Simulation summary

formula & symmetry & case & method & remark & result \\
\hline
FeAl₂F₉ & P-3m1 & -2% (0001) biaxial strain & PET-OMat-S (machine-learned potential) & - & elastic strain energy 5.465 meV atom⁻¹; ⟨σ∥⟩ (tension positive) -3.412 GPa \\
Cd₆Te₅Se & P31m & +0.8% (0001) biaxial strain & SevenNet-l3i5 (machine-learned potential) & - & elastic strain energy 0.873 meV atom⁻¹; ⟨σ∥⟩ (tension positive) 0.491 GPa \\
Mo₂CoS₄ & C2/m & +0.5% (001) biaxial strain & MACE-MPA-0 (machine-learned potential) & - & elastic strain energy 0.440 meV atom⁻¹; ⟨σ∥⟩ (tension positive) 0.883 GPa \\
HgInGaTe₄ & I-4 & +1.5% (001) biaxial strain & PET-OMAD-S (machine-learned potential) & - & elastic strain energy 1.195 meV atom⁻¹; ⟨σ∥⟩ (tension positive) 0.384 GPa \\
moissanite-6H (silicon carbide) & - & shear strain of +5.4% between the [11-20] and [0001] directions & EDIP (force field) & - & elastic strain energy 13.18 meV atom⁻¹; shear stress τ 7.370 GPa \\
Cd2ZnSSe2 & Cm & +2% biaxial strain in the (100) plane & Stillinger-Weber (force field) & - & elastic strain energy 7.030 meV atom⁻¹; ⟨σ∥⟩ (tension positive) 2.221 GPa \\
MgRu₆As₂P₂ & Amm2 & -1% (001) biaxial strain & PET-MAD-S 1.6 (machine-learned potential) & - & elastic strain energy 3.169 meV atom⁻¹; ⟨σ∥⟩ (tension positive) -3.588 GPa \\
ordered Mg₀.₅Zn₀.₅O & P3m1 & +3.6% biaxial strain in (0001), no Poisson relaxation & PET-OMAD-S (machine-learned potential) & - & elastic strain energy 27.37 meV atom⁻¹; ⟨σ∥⟩ (tension positive) 9.478 GPa \\
tungsten ditelluride & - & 2D sheet, uniaxial Δa/a0 = +1.5%, with a the shortest lattice vector & PET-OMAD-S (machine-learned potential) & - & elastic strain energy 2.221 meV atom⁻¹; uniaxial stress (tension positive) 1.302 N/m \\
cubic potassium niobate & - & +3% biaxial strain in (001), no Poisson relaxation & PBE & - & elastic strain energy 28.96 meV atom⁻¹; ⟨σ∥⟩ (tension positive) 11.30 GPa \\
Al₂Cu & P-3m1 & +2% (0001) biaxial strain & EAM (force field) & - & elastic strain energy 8.018 meV atom⁻¹; ⟨σ∥⟩ (tension positive) 4.419 GPa \\
Ag₃Cu₃Sn₂ & Pm & +1% (001) biaxial strain & PET-OMat-S (machine-learned potential) & - & elastic strain energy 0.644 meV atom⁻¹; ⟨σ∥⟩ (tension positive) 0.588 GPa \\
wurtzite CdTe & P63mc & -0.5% uniaxial strain along [1-100] & SevenNet-0 (machine-learned potential) & - & elastic strain energy 0.079 meV atom⁻¹; uniaxial stress (+ tensile, − compressive) -0.137 GPa \\
Ba₂PtAuAs₂ & P-6m2 & -1.5% (11-20) biaxial strain & PBE & doubtful & elastic strain energy 3.814 meV atom⁻¹ \\
delafossite CuRhO₂ & R-3m & uniaxial strain ε = -0.8% along [1-100] & PET-OMAD-S (machine-learned potential) & - & elastic strain energy 0.253 meV atom⁻¹; uniaxial stress (+ tensile, − compressive) -0.905 GPa \\
titanium orthosilicate & Cmmm & uniaxial strain ε = +1% along [001] & PBE & - & elastic strain energy 1.173 meV atom⁻¹; uniaxial stress (+ tensile, − compressive) 4.190 GPa \\
RbSn₂P₃O₁₂ & R-3 & uniaxial strain ε = +1.6% along [0001] & PBEsol & - & elastic strain energy 1.231 meV atom⁻¹; uniaxial stress (+ tensile, − compressive) 1.960 GPa \\
Cd₃ZnSe₂Te₂ & Cm & uniaxial strain ε = -2% along [001] & Stillinger-Weber (force field) & - & elastic strain energy 2.475 meV atom⁻¹; uniaxial stress (+ tensile, − compressive) -1.351 GPa \\
BiSb₃Se₃Te₃ & - & 2D sheet, +3% in-plane uniaxial strain perpendicular to the shortest lattice vector & MACE-MPA-0+D3(BJ) (machine-learned potential) & - & elastic strain energy 3.520 meV atom⁻¹; uniaxial stress (tension positive) 1.225 N/m \\
Zn₆S₅Se & P-4m2 & uniaxial strain ε = +1.5% along [110] & Stillinger-Weber (force field) & - & elastic strain energy 0.854 meV atom⁻¹; uniaxial stress (+ tensile, − compressive) 0.900 GPa \\
HfSnSe₄ & C2/m & +2.4% (100) biaxial strain & PBE+D3(BJ) & - & elastic strain energy 10.38 meV atom⁻¹; ⟨σ∥⟩ (tension positive) 2.707 GPa \\
GeSiN₂O & Cm & uniaxial strain ε = +3% along [010] & CHGNet 0.3.0+D3(BJ) (machine-learned potential) & - & elastic strain energy 5.034 meV atom⁻¹; uniaxial stress (+ tensile, − compressive) 4.331 GPa \\
Sn2GeSiO8 & Cmm2 & -1.5% uniaxial strain along [001] & PBEsol & - & elastic strain energy 3.052 meV atom⁻¹; uniaxial stress (+ tensile, − compressive) -6.215 GPa \\
PbSi₅N₈ & R-3m & +1.5% biaxial strain in (0001), no Poisson relaxation & SevenNet-l3i5 (machine-learned potential) & - & elastic strain energy 8.216 meV atom⁻¹; ⟨σ∥⟩ (tension positive) 8.747 GPa \\